Computed values

Compound	Space group	Functional	E_f [eV per atom]
CuLaTeS	P2_1/c	DFT-r2SCAN	-1.51
CdLu3C2	P6_3/mmc	DFT-r2SCAN	-0.43
C5N4	I-4	DFT-r2SCAN	0.41
Zr2HfN4	Pnma	DFT-r2SCAN	-1.78
Sn3Se4	R-3m	r²SCAN+rVV10	-0.42
In7Mg2	P-31m	DFT-r2SCAN	-0.04
GeTa2O6	C2/c	DFT-HSE06	-2.54
distorted perovskite calcium hafnium sulfide	-	DFT-r2SCAN	-2.04
Be2MgSe3	Cmc2_1	DFT-r2SCAN	-1.08
Ti2V	I4/mmm	DFT-PBEsol	0.10
ZrBiO4	P-1	DFT-HSE06	-2.21
Pd5Te	C2/m	r²SCAN+rVV10	-0.20